First-principles data

The neutral Ca vacancy in tetragonal ordered Cs0.5Rb0.5CaBi (space group P4mm, no. 99) (24-atom cell) was studied in r²SCAN, where its mean outward shift of the defect site's first shell of neighbours equals 0.088 Å and its largest shift of a host atom equals 0.178 Å.
Within PET-OMAD-S (machine-learned potential), the (101) surface of SrRhGa (space group P4/nmm) (11.2 Å film) is found to have a surface energy of 0.8 J/m².
ZrFeNi4 (space group F-43m) was studied in AM05, where its density of states within about 0.4 eV of the Fermi level equals 1.179 states/eV per atom, its spin polarisation near the Fermi level equals -58.65 % and its largest spin moment on one atom equals 2.806 μB.
Within DFT-LDA, a 2D sheet of rhombohedral As2CV2 (space group R-3m, no. 166) (1 layer) is found to have a density of states within about 0.2 eV of the Fermi level of 0.706 states/eV per atom.
tetragonal Ti-Ru-Ni compound TiRu2Ni (space group P4/mmm, no. 123) was studied in HSE, where its density of states within about 0.4 eV of the Fermi level equals 0.686 states/eV per atom.
orthorhombic Au-Cu compound AuCu3(110) (space group Pmmm, no. 47) (8.6 Å film) was studied in r²SCAN, where its mean distance to the nearest neighbour equals 2.536 Å, its distance between the film's outermost nuclei equals 6.663 Å and its shortest distance between two atoms equals 2.487 Å.
A neutral Al-on-Ag antisite defect in trigonal Ir-Ag-Cu-Al compound IrAgCu2Al4 (space group P3m1, no. 156) (32-atom cell, from the pure elements) was studied in r2SCAN+SOC, where its defect formation energy equals -0.1 eV.
orthorhombic ordered Ga0.875Al0.125Sb (space group Pmm2, no. 25) was studied in HSE12s, where its calculated widest gap near the Fermi level equals 0.925 eV and its calculated gap between filled and empty levels equals 0.925 eV.
tetragonal silver mercury bromide (Ag2HgBr4) (space group I-42m, no. 121) was studied in DFT-LDA, where its calculated widest gap near the Fermi level equals 0.913 eV and its calculated gap between filled and empty levels equals 0.913 eV.
Within GGA-PBEsol, cubic Nb-Rh compound NbRh3(111) (space group Pm-3m, no. 221) (11.1 Å film) is found to have a work function of 5.1 eV.
tetragonal iron silicide (Fe8Si) (space group I4/mmm, no. 139) was studied in r²SCAN (remark: doubtful: it relaxed to a cell whose proportions differ from the given one's by over 8%; without LO-TO splitting), where its top optical phonon equals 338 cm⁻¹.
Within DFT-LDA, CdSeO4 (space group Pmn21) is found to have a calculated smallest direct gap of 2.242 eV.
tetragonal CoFe2In2IrTi2 (space group P-4m2, no. 115) was studied in LAK (remark: doubtful: so small a gap may close between the k-points), where its calculated band gap equals 0.1 eV.
The neutral B vacancy in rhombohedral platinum palladium silver boride (PtPdAgB) (space group R3m, no. 160) (28-atom cell) was studied in HSE, where its density of states within about 0.4 eV of the Fermi level equals 0.244 states/eV per atom.
Sn substituting for Ga (next to 3 As and 1 P) in triclinic ordered In0.25Ga0.75P0.25As0.75 (space group P1, no. 1) (1 in 12) was studied in PET-OMat-S (machine-learned potential), where its substitution energy equals 0.8 eV.
Within r2SCAN+rVV10, tetragonal W-Mo-Co compound WMo2Co2(110) (space group I4mm, no. 107) (10.9 Å film) is found to have a net moment of 0.5 μB per atom.